PtSnS (Pca21) by r2SCAN => hole mass (along b) 0.31 m_e, hole mass (along a) 0.70 m_e, hole mass (along c) 0.76 m_e
cesium tin antimonide Cs3SnSb3 (Cm) by HSE06 => calculated band gap 0.2 eV